Crystal; Space group; Case; Method; Remark; Surface energy σ [J m-2]
Th2C(10-14) slab; R-3m, no. 166; -; r²SCAN+rVV10; -; 1.21
Se2S; C2; (310) surface; r²SCAN+rVV10; -; 0.20
TiDy12Si11O41(111) slab; Cm, no. 8; -; r²SCAN; perhaps lowered by a distortion; 1.45
NiFe3Zr2(101) slab; Pmma, no. 51; -; r²SCAN; -; 2.29
Bi2Ba5O2(100) slab; Pnma, no. 62; -; r²SCAN+rVV10; -; 0.57
TiZr2Si(120) slab; P4_2/n, no. 86; -; r²SCAN; -; 1.82
Ti3Te2O12(01-15) slab; R-3, no. 148; -; r²SCAN; -; 0.92
AlGa2Zr(111) slab; I4/mmm, no. 139; -; r²SCAN; -; 1.45
Al2Hg2S5(100) slab; C2, no. 5; -; r²SCAN; perhaps lowered by a distortion; 0.44
pyrochlore TaTlO3(331) slab; -; -; r²SCAN; -; 0.87
Al3VO6; R-3; (11-26) surface; r²SCAN+U; -; 1.84
MgGeN2; I-42d; (116) surface; r²SCAN; may be polar; 2.47